When the reaction OH* → H* + O* on Si-terminated IrSi(011) (axes b < a < c) precovered with 15.3 Si per nm² (surface cell area 1.57 nm²) is calculated with RPBE//rev-vdW-DF2 (remark: not checked against measurements; the surface itself rearranges; the layer is metastable), the reaction energy (each species adsorbed separately) is -0.67 eV.
We ran rev-vdW-DF2//r2SCAN+rVV10 on the reaction C3H7* → H* + C3H6(g) (β-hydride elimination; the group's β H atom goes to the Ge atom that bore the alkyl) at the two atoms of one dimer (Ge-C3H7 and Ge-H) on otherwise H-covered Ge(001)-2×1 (2.56 nm² cell) (remark: not checked against measurements) and found that its reaction energy (to the separated products) is 1.35 eV, its reaction energy (to the adsorbed products, before desorption) is 1.15 eV and its desorption energy of the gaseous product is 0.21 eV.
We ran RPBE//rev-vdW-DF2 on the reaction AlH(CH3)2* → Al(CH3)2* + H* on Al/Ni-terminated NiAl(110) precovered with 3.0 (EtCp) per nm² (1.64 nm² cell) (remark: this method puts whole depositions too far uphill) and found that its reaction energy (each species adsorbed separately) is -0.06 eV.
When the reaction N2H4* → 2 NH2* on Rh(100) is calculated with r2SCAN+rVV10//rev-vdW-DF2 (remark: not checked against measurements), the reaction energy (each species adsorbed separately) is -2.01 eV.
We ran rev-vdW-DF2 on r2SCAN+rVV10 geometries on the reaction S-S + H2 → S-H + H-S of one molecule with one S-S bond in GeS2 glass (minimum over the sampled bonds of this type) (remark: the same calculation in r2SCAN+rVV10 missed its lab check on reaction energies; a learned potential made the glass) and found that its reaction energy (from the free gas and the empty glass, negative if favourable) is -0.93 eV.
When the ligand transfer F* + SiF3Cl → Cl* + SiF4, which hands Cl to a top Ga atom (originally bonded to 3 F and 2 O) on fluorinated beta-Ga2O3(010), 11.6 F/nm² (1.37 nm² surface cell) is calculated with rev-vdW-DF2//r2SCAN+rVV10 (remark: not checked against measurements; the ligand ends on another atom; the surface is metastable, as it has a lower form), the reaction energy (from the separated reactants to the separated products) is -0.85 eV.
We ran rev-vdW-DF2 on r2SCAN+rVV10 geometries on the reaction Ge-Se + CH3OH → Ge-OCH3 + H-Se of one molecule with one Ge-Se bond in GeSe glass (local geometry of one site selected for a low transition state: Ge–Se 2.36 Å, Ge–Se–Ge 97°, 4 Se nearest neighbours at the attacked Ge, 2 Ge at the leaving Se) (remark: the same calculation in r2SCAN+rVV10 missed its lab check on reaction energies; a learned potential made the glass) and found that its reaction energy (from the free gas and the empty glass, negative if favourable) is 0.46 eV.
When the reaction Sc(cyclo[C(CH2)CHCHCHCH])(MeCp)2* → Sc(MeCp)2* + cyclo[C(CH2)CHCHCHCH]* on Sc/Si-terminated ScSi(010) (axes c < a < b) is calculated with RPBE//rev-vdW-DF2 (remark: this method puts whole depositions too far uphill; an adsorbate's ring lies on the surface, and has nearly left its metal), the reaction energy (each species adsorbed separately) is -0.56 eV.